Calculated properties

At the HSE level, Sc2S3-type Lu₂Se₃ shows a computed direct band gap of 1.98 eV, a computed Eg^SOC of 1.79 eV and a computed smallest direct gap including spin–orbit coupling (SOC) of 1.81 eV.
At the HSE level, C10H13NO2S in P-1 shows a computed direct band gap of 5.06 eV and a computed Eg^SOC of 4.97 eV.
At the HSE level, BaErCuS3 in Cmcm (remark: 4f levels left out) shows a computed direct band gap of 2.33 eV.
At the HSE level, monoclinic C₅H₈ClN₃ in C2/m, no. 12 shows a computed direct band gap of 3.84 eV and a computed Eg^SOC of 3.72 eV.
According to HSE, rhombohedral Li₂AgBiF₆ in R3, no. 146 has a computed direct band gap of 5.44 eV, a computed Eg^SOC of 4.69 eV and a computed smallest direct gap including spin–orbit coupling (SOC) of 4.81 eV.
According to HSE, monoclinic Ag₅Br₂F₃ in C2/m, no. 12 has a computed direct band gap of 1.64 eV and a computed Eg^SOC of 1.43 eV.
According to HSE, monoclinic Bi₂AlS₄Br in C2/m, no. 12 has a computed direct band gap of 2.56 eV, a computed Eg^SOC of 2.03 eV and a computed smallest direct gap including spin–orbit coupling (SOC) of 2.13 eV.
At the HSE level, Li3Sc3TiSe8 in R-3m shows a computed direct band gap of 1.37 eV, a computed Eg^SOC of 1.21 eV and a computed smallest direct gap including spin–orbit coupling (SOC) of 1.21 eV.